We ran hybrid DFT (HSE06) on zinc interstitial close to the amorphous Al2O3/amorphous InGa3Zn2O8 interface (4.7 Å into the amorphous InGa3Zn2O8 from interface 2, bonded to 5 O at charge +2) (remark: one site in one model; shallow levels aren't counted; includes a wider rearrangement of the stack; the defect moves or rebonds away from this site) and found that its q for E_VBM ≤ EF ≤ E_CBM in a-InGa3Zn2O8 is 2 e.